Calculated properties

Si(111) with one H on each top Si atom, etch step (*Si)SiF3 + HF(g) → *SiH + SiF4(g) (HF breaking the last Si-Si back bond; once the site has reacted with 2 HF), 1.15 nm² supercell by r2SCAN+rVV10 (remark: not checked against measurements) -> ΔE_ads before reaction (negative if bound) -0.25 eV, net reaction energy including product desorption, relative to the separated reactants -1.73 eV, ΔE_rxn (separated reactants → adsorbed products, before desorption) -2.02 eV, desorption energy of the gaseous reaction product 0.29 eV
α-cristobalite SiO2(101) surface with 4.9 single silanols/nm², etch step (*O)3ZrF + HCl(g) → (*O)2ZrClF···*OH (HCl adding across the Zr-O back bond; Zr in place of the reacting Si atom), cell area 1.63 nm² by HSE06-D3(BJ)//r2SCAN+rVV10 with a ωB97M-V cluster correction (remark: not checked against measurements; a lower adsorbed state, with the proton already passed, may exist) -> ΔE_ads prior to reaction (< 0 when bound) -0.49 eV